TeSe (F-43m, no. 216) was studied in DFT-PBEsol, where its density of states within about 0.2 eV of the Fermi energy equals 0.957 states/eV per atom, its Fermi-surface average of v_F equals 4.737 10⁵ m/s and its energy difference ΔE with respect to the P1 phase equals 507.7 meV per atom.
Ba2RuFeSe6 (Fm-3m) was studied in TASK, where its density of states within about 0.2 eV of the Fermi energy equals 0.508 states/eV per atom, its spin polarization near the Fermi level equals -44.96 % and its largest atomic spin magnetic moment equals 3.584 Bohr magnetons.
Within DFT-PBEsol, CuAgAs2N4 (I-4) is found to have a density of states within about 0.2 eV of the Fermi energy of 0.300 states/eV per atom.
Within DFT-PBEsol, intermetallic Co3Ni (R-3m, no. 166) (under biaxial strain of +3% in the (0001) plane, other dimensions fixed) is found to have a density of states within about 0.2 eV of the Fermi energy of 1.161 states/eV per atom, a Fermi-surface average of v_F of 2.874 10⁵ m/s, a spin polarization near the Fermi level of -73.58 %, a largest atomic spin magnetic moment of 1.772 Bohr magnetons, a strain energy E_s of 29.70 meV per atom and a half-trace of the in-plane stress tensor (compression negative) of 15.11 GPa.
Within MS-B86bl, intermetallic CrRh (Pmma, no. 51) is found to have a density of states within about 0.2 eV of the Fermi energy of 1.010 states/eV per atom and a Fermi-surface average of v_F of 3.534 10⁵ m/s.
intermetallic TiAu2 (I4/mmm, no. 139) (+2.4% [100]/[001] shear strain) was studied in DFT-r2SCAN, where its density of states within about 0.2 eV of the Fermi energy equals 0.455 states/eV per atom, its Fermi-surface average of v_F equals 3.368 10⁵ m/s, its spin polarization near the Fermi level equals 44.48 %, its largest atomic spin magnetic moment equals 0.406 Bohr magnetons, its strain energy E_s equals 2.269 meV per atom and its shear stress σ_s equals 1.765 GPa.
HfS2 (hafnium sulfide) (R-3m, no. 166) (in the MoS2 lattice) was studied in r²SCAN+rVV10, where its density of states within about 0.2 eV of the Fermi energy equals 0.219 states/eV per atom and its Fermi-surface average of v_F equals 5.433 10⁵ m/s.
Within OFR2, ScTiPd6 (P4/mmm) (-2% biaxial strain in the (001) plane) (remark: doubtful) is found to have a density of states within about 0.2 eV of the Fermi energy of 0.428 states/eV per atom.
intermetallic NbW2 (Fd-3m, no. 227) (in the ZrW2 lattice) was studied in SCAN, where its density of states within about 0.2 eV of the Fermi energy equals 1.079 states/eV per atom.
Within DFT-HSE06, C15 YCo2 is found to have a density of states within about 0.2 eV of the Fermi energy of 0.372 states/eV per atom, a spin polarization near the Fermi level of -45.86 % and a largest atomic spin magnetic moment of 1.470 Bohr magnetons.
Within DFT-r2SCAN, intermetallic TaPt2Cu (P4/mmm, no. 123) is found to have a density of states within about 0.2 eV of the Fermi energy of 0.541 states/eV per atom and a Fermi-surface average of v_F of 5.329 10⁵ m/s.
intermetallic Cu7AuIn (Imm2, no. 44) was studied in TM, where its density of states within about 0.2 eV of the Fermi energy equals 0.304 states/eV per atom.
intermetallic PtPd2Au (P4/mmm, no. 123) (under biaxial strain of +1% in the (001) plane) was studied in HSE12s+SOC, where its density of states within about 0.2 eV of the Fermi energy equals 0.875 states/eV per atom, its Fermi-surface average of v_F equals 3.766 10⁵ m/s and its half-trace of the in-plane stress tensor (compression negative) equals 1.294 GPa.
Ta2Se3 (tantalum selenide) (P2_1/m, no. 11) was studied in LAK, where its density of states within about 0.2 eV of the Fermi energy equals 0.380 states/eV per atom.
intermetallic NiSc (Pm-3m, no. 221) was studied in DFT-HSE06, where its density of states within about 0.2 eV of the Fermi energy equals 0.481 states/eV per atom and its Fermi-surface average of v_F equals 8.393 10⁵ m/s.
Within DFT-PBEsol, AuCuZn2 (Pmmn) (-0.8% biaxial strain in the (001) plane) is found to have a density of states within about 0.2 eV of the Fermi energy of 0.293 states/eV per atom, a strain energy E_s of 0.609 meV per atom and a half-trace of the in-plane stress tensor (compression negative) of -0.494 GPa.